Computed values

InBTeF4 [F-43m, No. 216], Sb on the Te site, 1 in every 4 substituted
functional: PET-MAD-S 1.6 (machine-learned potential)
substitution energy: 0.88 eV

ZrTiSi2Ge2 [P2], Hf substituting for Zr (next to 6 Ge and 4 Si), 1 in 4
functional: PET-MAD-S 1.6 (machine-learned potential)
substitution energy: 0.19 eV

CdAl2Te4 [I41/amd, No. 141], Ag on the Cd site, 1 in every 4 substituted
functional: LDA
remark: doubtful: it includes the strain energy of another functional's geometry
substitution energy: 0.97 eV

CoAg2Al3 [P3m1, No. 156], Cd on the Al site (site 3 of 3), 1 in every 12 substituted
functional: LDA
remark: doubtful: it includes the strain energy of another functional's geometry
substitution energy: 1.13 eV

GaAl7 [Cmmm], Sn substituting for Ga, 1 in 4
functional: GGA-PBE
remark: doubtful: it includes the strain energy of another functional's geometry
substitution energy: 0.60 eV

GST124 [R-3m, No. 166], Bi on the Ge site, 1 in every 4 substituted
functional: PET-OMAD-S (machine-learned potential)
substitution energy: -0.28 eV

zinc tin phosphide [P-4m2, No. 115], Ge on the P site, 1 in every 16 substituted
functional: SevenNet-l3i5 (machine-learned potential)
substitution energy: 0.68 eV

Ti3SeS2 [Cm, No. 8], Hf on the Ti site (next to 3 S and 3 Se), 1 in every 18 substituted
functional: r²SCAN
remark: doubtful: it includes the strain energy of another functional's geometry
substitution energy: 0.11 eV

InGaAl2Sb4 [P1], Mg substituting for In, 1 in 4
functional: MACE-MPA-0 (machine-learned potential)
substitution energy: -0.23 eV

Ag3Cu3N2 [P-4m2, No. 115], Mg on the Ag site (site 2 of 2), 1 in every 12 substituted
functional: LDA
remark: doubtful: it includes the strain energy of another functional's geometry
substitution energy: -1.26 eV

CdZn5STe5 [P3m1, No. 156], In on the Cd site, 1 in every 4 substituted
functional: PBEsol+D3(BJ)
remark: doubtful: it includes the strain energy of another functional's geometry
substitution energy: 0.81 eV

indium sulfide [P61, No. 169], Ga on the In site (5-fold site), 1 in every 12 substituted
functional: PET-OMat-S (machine-learned potential)
substitution energy: 0.04 eV